We ran r²SCAN+SOC on In₂GaB₂As₅ (Cm) (remark: doubtful: it includes the strain energy of another functional's geometry) and found that its energy of mixing from GaB4As5 and GaIn4As5 in the Cm structure is 180.8 meV/atom.